compound	case	theory	remark	result
N_O defect in melt-quenched amorphous InGaZnO4 (quench rate: 3 K/ps)	net charge 0, bond distances: N-Zn 1.99 Å, N-In 2.09/2.10 Å	DFT-r2SCAN	a learned potential made the glass	Bader charge of that N -1.09 e
bare Ru(0001)	tricarbonyl(1,3-cyclohexadiene)ruthenium adsorbed on a full inhibitor layer of acetylacetone (enol) (bound by Hacac → C5H7O2* + ½ H2; 2.5 per nm²), 1.57 nm² cell, gas at 10 Pa	transition-state theory on rev-vdW-DF2//r²SCAN+rVV10	not checked against measurements; with estimated vibrations	base-10 logarithm of the equilibrium fractional coverage of the intact adsorbate at 250 °C, without reactions -8.5
beta-silicon nitride	interstitial phosphorus (P_i)	DD-RSH-CAM	a lower state may be missing; this method missed its lab check on levels	photoluminescence linewidth at 300 K for recombination of a valence-band hole with the defect in charge state -1 0.62 eV
gas-phase dissociation MoO2Cl(OMe)⁺ → MoOCl(OMe) + O⁺	-	ωB97M-V//ωB97X-D3(BJ)	not checked against measurements	energy change on dissociation at 0 K 9.07 eV